Computed values

[r2SCAN] Y3Ge2S (Immm): unscreened plasma frequency = 3.49 eV, root-mean-square Fermi velocity = 5.19 ×10⁵ m/s, ρ·λ = 22.3 ×10⁻¹⁶ Ω m², ħω_p,min = 2.75 eV, largest intraband plasma frequency = 3.89 eV, ρ0λ along the best axis = 19.0 ×10⁻¹⁶ Ω m²
[r2SCAN] Y2ScGa2 (P4/mbm): unscreened plasma frequency = 2.00 eV, root-mean-square Fermi velocity = 2.39 ×10⁵ m/s, ρ·λ = 31.2 ×10⁻¹⁶ Ω m², ħω_p,min = 1.59 eV, largest intraband plasma frequency = 2.63 eV, ρ0λ along the best axis = 18.6 ×10⁻¹⁶ Ω m²
[r2SCAN] Tm5Ir2 (C2/c): unscreened plasma frequency = 1.91 eV, root-mean-square Fermi velocity = 2.07 ×10⁵ m/s, ρ·λ = 30.9 ×10⁻¹⁶ Ω m², ħω_p,min = 1.61 eV, largest intraband plasma frequency = 2.21 eV, ρ0λ along the best axis = 24.7 ×10⁻¹⁶ Ω m²
[r2SCAN] Zr2FeIr3 (R-3m): unscreened plasma frequency = 3.14 eV, root-mean-square Fermi velocity = 3.01 ×10⁵ m/s, ρ·λ = 16.1 ×10⁻¹⁶ Ω m², ħω_p,min = 2.99 eV, largest intraband plasma frequency = 3.43 eV, ρ0λ along the best axis = 14.7 ×10⁻¹⁶ Ω m²
[r2SCAN] Y3Pd2 (P4/mbm): unscreened plasma frequency = 2.04 eV, root-mean-square Fermi velocity = 2.47 ×10⁵ m/s, ρ·λ = 32.3 ×10⁻¹⁶ Ω m², ħω_p,min = 1.61 eV, largest intraband plasma frequency = 2.71 eV, ρ0λ along the best axis = 19.3 ×10⁻¹⁶ Ω m²
[r2SCAN] PaNiRh2 (P4/mmm): unscreened plasma frequency = 4.56 eV, root-mean-square Fermi velocity = 4.07 ×10⁵ m/s, ρ·λ = 12.1 ×10⁻¹⁶ Ω m², ħω_p,min = 4.26 eV, largest intraband plasma frequency = 4.70 eV, ρ0λ along the best axis = 11.1 ×10⁻¹⁶ Ω m²
[r2SCAN] WRhPt3 (C2/c): unscreened plasma frequency = 3.29 eV, root-mean-square Fermi velocity = 2.72 ×10⁵ m/s, ρ·λ = 13.7 ×10⁻¹⁶ Ω m², ħω_p,min = 2.64 eV, largest intraband plasma frequency = 3.64 eV, ρ0λ along the best axis = 11.5 ×10⁻¹⁶ Ω m²
[r2SCAN] CaYAg2 (P4/mmm): unscreened plasma frequency = 5.49 eV, root-mean-square Fermi velocity = 6.25 ×10⁵ m/s, ρ·λ = 10.8 ×10⁻¹⁶ Ω m², ħω_p,min = 5.48 eV, largest intraband plasma frequency = 5.50 eV, ρ0λ along the best axis = 10.8 ×10⁻¹⁶ Ω m²